formula & symmetry & method & density of states within about 0.4 eV of the Fermi level [states/eV per atom] \\
\hline
LaYIr$_2$P$_2$O$_2$ & P4mm, tetragonal & r2SCAN+SOC & 0.306 \\